(001) monoclinic Ca5Au2 surface (space group C2/c, No. 15), 3.8 Å thick film; TASK; density of states within about 0.2 eV of the Fermi level 0.447 states/eV per atom
(101) alpha″-Fe8N surface, 8.3 Å thick film; HSE; density of states within about 0.2 eV of the Fermi level 0.323 states/eV per atom; spin polarisation near the Fermi level -44.94 %; largest spin moment on one atom 3.180 μB
(100) tetragonal MoCr3Rh4 surface (space group I4/mmm, No. 139), 5.6 Å thick film; r²SCAN (remark: not the ground state; doubtful); density of states within about 0.2 eV of the Fermi level 1.202 states/eV per atom; spin polarisation near the Fermi level 27.54 %; largest spin moment on one atom 3.482 μB
(110) tetragonal RhBi4 surface (space group P4/nbm, No. 125), 13.3 Å thick film; HSE (remark: doubtful); density of states within about 0.2 eV of the Fermi level 0.394 states/eV per atom
(101) monoclinic Ba5Mg4In4 surface (space group C2/m, No. 12), 4.7 Å thick film; GGA-PBEsol; density of states within about 0.2 eV of the Fermi level 1.027 states/eV per atom
(10-10) hexagonal Sr3PtGa3Ge2 surface (space group P-62m, No. 189), 18.6 Å thick film; HSE; density of states within about 0.2 eV of the Fermi level 0.390 states/eV per atom
(100) tetragonal CaMnNiP2 surface (space group I-4m2, No. 119), 7.5 Å thick film; LDA; density of states within about 0.2 eV of the Fermi level 0.678 states/eV per atom; spin polarisation near the Fermi level -4.60 %; largest spin moment on one atom 1.999 μB
(11-20) hexagonal CaYRh4Sn2 surface (space group P-6m2, No. 187), 11.1 Å thick film; r²SCAN; density of states within about 0.2 eV of the Fermi level 0.619 states/eV per atom
(101) tetragonal Y3ScAg2 surface (space group P4/mmm, No. 123), 17.0 Å thick film; LDA; density of states within about 0.2 eV of the Fermi level 1.239 states/eV per atom
(10-10) hexagonal Pt3Pd surface (space group P6_3/mmc, No. 194), 9.4 Å thick film; r²SCAN (remark: doubtful); density of states within about 0.2 eV of the Fermi level 1.115 states/eV per atom
(010) monoclinic La2FeCoCGe2 surface (space group Cm, No. 8), 8.0 Å thick film; LDA; density of states within about 0.2 eV of the Fermi level 0.834 states/eV per atom
Zn2In3, (100) slab, about 11 Å thick, with gallium in place of the outermost indium; HSE (remark: doubtful); density of states within about 0.2 eV of the Fermi level 0.403 states/eV per atom